According to DFT-r2SCAN, LiMg3Hf4Co6 (Pm) has a mean distance from the Li site to its 13 nearest neighbours of 2.776 Å.